First-principles data

Calculations on Al1 As3 Ga5 P3 [Pmm2] (ε_[001] = +1%, uniaxial) with HSE06@PBE yield a calculated smallest direct gap of 2.092 eV.
With PBE, we obtain for ZnP2O6 [C2/c] a calculated smallest direct gap of 4.719 eV.